DFT results

Compound; Space group; Method; Electronic density of states near the Fermi level (within about 0.2 eV) [states/eV per atom]
tetragonal La3MgY2; P4/mmm; BLYP; 1.378